HSE06 gives MgSnP2 in I-42d an electron Fermi-surface complexity factor calculated with the HSE06 hybrid functional of 0.9, a HSE06 electron effective mass along the lightest direction of 0.18 m₀, an effective mass m* of electrons along the axis of largest mass from the HSE06 hybrid functional of 0.18 m₀, a minimum vertical separation between the two lowest conduction bands near the CBM (HSE06) of 0.14 eV, an assured HSE06 conduction-band complexity factor of 0.9 and an assured electron density-of-states effective mass (HSE06) of 0.17 m₀.
HSE06 predicts that Mg3Sn2O7 in Cmc21, no. 36 has an electron Fermi-surface complexity factor calculated with the HSE06 hybrid functional of 1, a HSE06 electron effective mass along the lightest direction of 0.32 m₀, an effective mass m* of electrons along the axis of largest mass from the HSE06 hybrid functional of 0.34 m₀, a minimum vertical separation between the two lowest conduction bands near the CBM (HSE06) of 2.19 eV, an assured HSE06 conduction-band complexity factor of 1 and an assured electron density-of-states effective mass (HSE06) of 0.32 m₀.
HSE06 predicts that InGa2N3 in Cmc21, no. 36 has an electron Fermi-surface complexity factor calculated with the HSE06 hybrid functional of 1, a HSE06 electron effective mass along the lightest direction of 0.17 m₀, an effective mass m* of electrons along the axis of largest mass from the HSE06 hybrid functional of 0.18 m₀, a minimum vertical separation between the two lowest conduction bands near the CBM (HSE06) of 2.65 eV, an assured HSE06 conduction-band complexity factor of 1 and an assured electron density-of-states effective mass (HSE06) of 0.17 m₀.